A Zn atom (neighbours O at 1.88, 2.02, 2.04 and 2.13 Å; H at 1.70 Å; nearest metal Zn at 2.71 Å; 1.7 Å from the defect) at interstitial H (charge 0; as H on metal; nearest metals Zn at 1.7 Å, Zn at 1.7 Å, Zn at 2.6 Å, Zn at 2.7 Å and Zn at 3.0 Å) in amorphous phase of InGaZnO$_4$ (270 K/ps quench) was studied in r²SCAN (remark: a learned potential made the glass; the isotropic part lacks core polarization; this form is never the stable one in HSE06), where its isotropic ⁶⁷Zn hyperfine coupling equals -20.6 MHz, its principal ⁶⁷Zn hyperfine value (smallest in size) equals -7.5 MHz, its principal ⁶⁷Zn hyperfine value (middle in size) equals -18.1 MHz and its principal ⁶⁷Zn hyperfine value (largest in size) equals -36.2 MHz.